Simulation summary

When the band of the symmetric C-H stretch of CH3 bonded to Si (3 modes per cell) at the reacting site before the step O-SiMe3* + [AlMe2(OiPr)]2 → O-Al2Me3(OiPr)2* + SiMe4 (earlier: SiMe3(NMe2) binds at O-H and loses NMe2 as HNMe2) on (101)-oriented alpha-cristobalite SiO2 with 4.9 Q3 Si-OH surface sites per nm² (cell area 1.6 nm²) is calculated with DFT-PBEsol (remark: not checked against measurements; rough, from few k-points), the infrared intensity (per cell, summed over both in-plane directions) is 6.9 km/mol.